First-principles data

We ran transition-state theory on PBEsol with r2SCAN+rVV10's prefactor on an adsorbed V monomer on ML 1T-ZrS$_{2}$ (remark: the same calculation in r2SCAN+rVV10 missed its lab check on barriers) and found that its k$_{hop}$ per path along the easiest direction (T = 25 °C) is 1.6e-07 s⁻¹, its k$_{hop}$ per path along the easiest direction (T = 100 °C) is 0.0014 s⁻¹, its k$_{hop}$ per path along the easiest direction (T = 250 °C) is 41 s⁻¹ and its k$_{hop}$ per path along the easiest direction (T = 400 °C) is 12000 s⁻¹.

We ran transition-state theory on PBEsol with r2SCAN+rVV10's prefactor on F/Ir(100) (single adatom) (remark: the same calculation in r2SCAN+rVV10 missed its lab check on barriers) and found that its k$_{hop}$ per path along the easiest direction (T = 25 °C) is 1.5e+09 s⁻¹, its k$_{hop}$ per path along the easiest direction (T = 100 °C) is 8.8e+09 s⁻¹, its k$_{hop}$ per path along the easiest direction (T = 250 °C) is 6.4e+10 s⁻¹ and its k$_{hop}$ per path along the easiest direction (T = 400 °C) is 1.9e+11 s⁻¹.